Computed values

crystal & case & method & remark & result \\
\hline
the Σ3 (112)[1-10] symmetric tilt grain boundary in CsCl-type IrAl & - & GGA-PBEsol & not checked against measurements & grain boundary energy 0.548 J/m2 \\
aqueous equilibrium [Ni(H2O)6]²⁺ + C2H4O7P2⁴⁻ ⇌ [Ni(C2H4O7P2)(H2O)4]²⁻ + 2 H2O & ligand, in any protonation state: 1-hydroxyethane-1,1-diphosphonate & r²SCAN-D4/SMD//B3LYP-D4 with no outer waters & the same calculation in ωB97M-V/SMD missed its lab check; the method's mean absolute error on like measurements is 8.8 log units & log K for binding at 25 °C 31.6 \\
single Ti atom on freestanding h-BN monolayer with a 21.8° tilt grain boundary of pentagon-heptagon (5-7) pairs containing N-N bonds & - & HSE06+rVV10 on r²SCAN+rVV10 geometries & not checked against measurements; a lower path may be missing; the highest hop lies on one face, not in the crossing & through-plane migration barrier across the sheet from the deepest site 2.81 eV \\
dissociation of SiI3N(C(CH3)(NCH3))(CH3)* into Me-amd* and SiI3* on Si-terminated NiSi2(111) & Me-amd: N,N'-dimethylacetamidinate & harmonic transition-state theory on r²SCAN+rVV10//rev-vdW-DF2 & the same calculation in rev-vdW-DF2 missed its lab check on barriers; only an estimate, as no saddle converged & log10 of the site-normalized backward rate constant in s⁻¹ at unit coverages, 300 °C -1.7; log10 of the reaction probability per incident gas molecule at 300 °C -1.4 \\